Simulation summary

HSE06 hybrid DFT gives intermetallic AgCu (Pm-3m) a density of states within about 0.2 eV of the Fermi level of 0.252 states/eV per atom and a mean Fermi velocity of 14.60 10⁵ m/s.

r2SCAN meta-GGA predicts that intermetallic LaZr3 (P-6m2) has a density of states within about 0.2 eV of the Fermi level of 1.086 states/eV per atom, a mean Fermi velocity of 2.693 10⁵ m/s, a Drude plasma energy (mean over directions) of 3.532 eV, a Drude plasma energy (in the basal plane) of 3.789 eV, a Drude plasma energy (along c) of 2.950 eV and a resistivity times mean free path, ρλ (mean over directions) of 15.40 10⁻¹⁶ Ω m².